First-principles data

* CaTlSbCl6 (P312): SevenNet-l3i5 (machine-learned potential) lowest optical-branch frequency at the BZ center (negative for an imaginary mode) 18.59 cm-1
* Tl2HgBr4 (#12), (001) surface plane, 7.7 Å thick film: DFT-HSE06 calculated smallest valence-to-conduction band gap at the same k-point 3.490 eV
* TaW2 (#12), (100) surface plane, 9.6 Å thick film: optPBE-vdW mean density of states in a window of roughly ±0.2 eV centred on EF 1.125 states/eV per atom
* Pb2CdS3 (#44), (100) surface plane, 4.2 Å thick film: DFT-PBEsol E_surf 0.3 J/m2
* WOF3, substitutional vanadium impurity at the tungsten site in a sheet, substitution level 1/4: DFT-PBEsol mean density of states in a window of roughly ±0.4 eV centred on EF 0.419 states/eV per atom, spin polarization P close to the Fermi level -4.08 %, total spin moment ms of the cell 0.480 μB, highest spin moment of any atom 0.556 μB
* WMoS2Se2 (#10), atomically thin sheet, 3-layer slab: rVV10 (remark: doubtful) electron affinity (EA) 4.7 eV
* ZrSnS2Se2 (#2): r²SCAN+rVV10 calculated occupied-unoccupied gap 0.000 eV
* ordered Zr0.5Ti0.5Ag4 (#12): r²SCAN+D3(BJ) formation energy 0.0 eV atom⁻¹
* Hf5N4 (#166), (10-11) surface plane, 11.0 Å thick film: DFT-r2SCAN (remark: doubtful: the cells may differ in a second way, such as a distortion that only some of them made, so their differences needn't come from the stated change) mean density of states in a window of roughly ±0.2 eV centred on EF 0.409 states/eV per atom
* CdZn7S6Se2 (#156), neutral zinc-on-sulfur antisite defect (site 1 of 6), 48-atom host supercell: DD-r²SCANH calculated largest spacing between adjacent energy levels near the Fermi level 1.389 eV
* NbVSb4 (#8), (010) surface plane, 3.6 Å thick film: HISS calculated band gap Eg 0.0 eV
* Y8AuGe5 (#82), substitutional gallium impurity at the germanium site (site 1 of 2), substitution level 1/10: r²SCAN+SOC mean density of states in a window of roughly ±0.4 eV centred on EF 0.519 states/eV per atom
* PdAu12Ag3 (P4/mmm): DFT-r2SCAN length of lattice vector a 4.116 Å, lattice constant c 16.33 Å
* SnTeS4 (#31), atomically thin sheet, 4-layer slab: TPSS electron affinity (EA) 5.1 eV
* HgTeCl (P-1), sheet, 3 layers: DFT (LDA) electron affinity (EA) 4.8 eV
* ZrAgAl (P63/mmc), Zn substituting for Al, 1 in 12: MACE-MPA-0 (machine-learned potential) substitutional energy 0.4 eV
* AuCoF6, neutral gold-site vacancy in a sheet, 32-atom host supercell: DFT-PBEsol calculated occupied-unoccupied gap 0.000 eV
* MgCdZn2O4 (#65), neutral cadmium-on-zinc antisite defect, 32-atom host supercell: DFT-HSE06 average outward breathing displacement of the defect's nearest neighbours 0.106 Å, maximum change in position of a host atom 0.115 Å
* Hf2GaC (#166), (11-20) surface plane, 6.5 Å thick film: DFT-HSE06 (remark: doubtful: it includes the strain energy of another functional's geometry) E_surf 2.6 J/m2
* ZrVSnSe6 (#8), atomically thin sheet, 1-layer-thick film: r²SCAN+D3(BJ) (remark: doubtful) spin polarization P close to the Fermi level 62.47 %
* Ga6P2As3Sb (Cm), (010) surface, 12.0 Å film: DFT-HSE06 electron affinity (EA) 3.7 eV
* Hf2Zr3C2N3 (#8), neutral carbon-site vacancy (next to 6 Zr), 30-atom host supercell: r²SCAN+SOC mean density of states in a window of roughly ±0.4 eV centred on EF 0.280 states/eV per atom
* Sc5Te3 (#162), substitutional lutetium impurity at the scandium site (5-fold site), substitution level 1/30: DFT-PBEsol mean density of states in a window of roughly ±0.4 eV centred on EF 0.851 states/eV per atom
* BaNi2Si, film, in (100) orientation,, thickness ~10 Å, Sr replacing the outermost Ba atoms: DFT-HSE06 calculated band gap Eg 0.0 eV
* Y5As3 (#162), substitutional lead impurity at the arsenic site, substitution level 1/18: r²SCAN+SOC (remark: doubtful: it includes the strain energy of another functional's geometry) substitutional energy 1.7 eV
* lutetium disilicate (Lu2Si2O7) (#14), (010) surface plane, 5.3 Å thick film: r²SCAN+rVV10 E_surf 1.4 J/m2
* Rb2NaNbOF5 (#107), substitutional sulfur impurity at the fluorine site (4-fold site), substitution level 1/20: DFT-r2SCAN length of lattice vector a 6.247 Å, lattice constant c 8.566 Å, ⟨d⟩ from the doped site to its 2 NNs 2.415 Å, per-atom volume change ΔV/V0 4.097 %
* Ba2CuO2F2 (#139), neutral oxygen self-interstitial, 35-atom host supercell: DFT-HSE06 mean density of states in a window of roughly ±0.4 eV centred on EF 0.099 states/eV per atom
* Ti2TaAl9 (#12), (100) surface plane, 13.7 Å thick film: DFT-r2SCAN E_surf 1.7 J/m2
* CaZn2TeO6 (#146): TPSSh calculated largest spacing between adjacent energy levels near the Fermi level 3.197 eV, calculated occupied-unoccupied gap 3.197 eV
* 2H-ScCuO2 (#194), substitutional niobium impurity at the copper site, substitution level 1/8: DFT-PBEsol substitutional energy 1.8 eV
* Pd5Ag4 (#139), (100) surface plane, 12.6 Å thick film: DFT-HSE06 mean density of states in a window of roughly ±0.2 eV centred on EF 0.381 states/eV per atom